{"compound": "aqueous [Cr(NH3)4(H2O)2]³⁺ ion", "system": "octahedral, quartet", "method": "B3LYP-D4/C-PCM with no outer waters", "shortest bond length from Cr to ammonia [Å]": 2.056, "longest bond length from Cr to ammonia [Å]": 2.081, "bond length from Cr to water [Å]": 2.046}